According to classical Monte Carlo in a field (on HSE06's couplings and r²SCAN+U's moments), orthorhombic VOF (Pmn2₁) (couplings: orders-hse06, transition: Curie, tesla: 5) has a maximum magnetic entropy change for a field change of 5 T of 8.2 J/(kg K) and a peak volumetric MCE entropy change (ΔB = 5 T) of 36 mJ/(cm³ K).